Computed values

## ferroelectric orthorhombic HfO2, complex formed by substitutional Ta on the Hf site and substitutional Mg on the Hf site, charge -2, spin 1/2, about C1 symmetry, nucleus: O with 1 Ta at 2.03 Å and 2 Hf at 2.11 to 2.15 Å, 2.03 Å from the atom with the most spin
HSE06 results
remark: the electron may be partly the host's own
isotropic hyperfine interaction with the oxygen-17 nucleus: 3.68 MHz
uniaxial hyperfine constant b of the oxygen-17 nucleus (A∥ = a + 2b): -4.43 MHz
¹⁷O quadrupole coupling constant: 2.54 MHz
EFG asymmetry (V_xx − V_yy)/V_zz: 0.31
spin density integrated over the atom's Voronoi cell: 0.045 electrons
integrated p spin density inside the atomic PAW sphere: 0.007 electrons